DFT results

* amorphous SiO2 of low density, one Xe atom, at one cell's bottleneck, in a ring of 9 Si and 9 O atoms, centred 2.69 Å from the nearest atom of the undisturbed glass, closest contact Xe to O 3.06 Å: PBE0-D3(BJ) on r2SCAN+rVV10 geometries (remark: not checked against measurements; the glass is a bond-switching model; the top is approximate, as no saddle converged) E_TS − E_gas for permeation (TS: highest point of the easiest path through the glass, gas: free-gas reference state) 0.28 eV, migration barrier from the lowest-energy site to the highest saddle point on the most favorable path through the glass 0.67 eV
* amorphous SiOCN (hydrogen content 11 at.%, cell composition Si40O40N18C10H14), one Ar atom, one cell's bottleneck, ring composition 8 Si, 1 C, 2 N, 5 O, center 2.12 Å from the nearest unperturbed host atom, shortest guest–host distance 2.34 Å (Ar–H): r2SCAN on r2SCAN+rVV10 geometries (remark: not checked against measurements; the glass is a bond-switching model) E_TS − E_gas for permeation (TS: highest point of the easiest path through the glass, gas: free-gas reference state) 0.70 eV, migration barrier from the lowest-energy site to the highest saddle point on the most favorable path through the glass 0.75 eV